sapphire (Al2O3), Fe_i center, defect charge +3, spin moment 1 μ_B, n_def = 1×10²⁰ cm⁻³, scattering by free carriers excluded, direction-averaged by PBEsol (partly with r²SCAN force constants) + T-matrix and Boltzmann transport (remark: the same calculation in r2SCAN missed its lab check on dopants that give free carriers; the defect's scattering is probably a little low; leaves out scattering by the defect's spin or reorientation; sensitive to a small gap between the defect's levels) => κ_L at 200 K 42.5 W m⁻¹ K⁻¹, κ_L at 400 K 19.8 W m⁻¹ K⁻¹, κ_L at 600 K 13.6 W m⁻¹ K⁻¹